DFT results

beta-gallium oxide [C2/m, no. 12], gallium-site rhenium (ReGa), charge +1, spin 3/2, on the Ga site with 6 O at a mean 2.00 Å, about Cs symmetry, nucleus: Ga with 4 O at 1.83 to 1.86 Å, 3.39 Å from the atom with the most spin, mean of 2 alike
functional: hybrid DFT (HSE06)
remark: the isotropic part lacks core polarization
Fermi contact term for ⁶⁹Ga: 21.2 MHz
dipolar hyperfine coupling T(⁶⁹Ga) (A∥ = A$_{iso}$ + 2T): 1.25 MHz